With LDA, we obtain for Ba-site Sr (SrBa) (next to 2 Ag and 10 Ga) in Ba₂AgGa₃ (space group Fmmm, no. 69) (1 of 8 replaced) a density of states within about 0.4 eV of the Fermi level of 0.695 states/eV per atom.
With r2SCAN, we obtain for a neutral missing P atom (VP) in La₂PTe (space group R3m, no. 160) (28-atom supercell) a mean outward shift of the defect site's first shell of neighbours of 0.064 Å and a largest shift of a host atom of 0.082 Å.
Calculations on a two-dimensional structure of CoTeBr (space group C2/m, no. 12) (3L) with r2SCAN+rVV10 yield a cleavage energy of 0.3 J/m².
Calculations on the ScIrO₄ (001) surface (space group P2₁/c, no. 14) (10.6 Å thin film) with r2SCAN yield a density of states within about 0.2 eV of the Fermi level of 0.575 states/eV per atom.